First-principles data

SnIrF6 (#148) was studied in LDA (remark: doubtful: it includes the strain energy of another functional's geometry), where its formation energy per atom equals -1.96 eV/atom. Within PBEsol, Sr2CrReO6 (Fm-3m) (remark: doubtful: it includes the strain energy of another functional's geometry) is found to have a formation energy per atom of -2.45 eV/atom. Within r2SCAN, BaZrAs2 (#194) is found to have a formation energy per atom of -1.34 eV/atom. Pb3SnHgTe5 (#160) was studied in MACE-MPA-0 (machine-learned potential), where its formation energy per atom equals -0.33 eV/atom.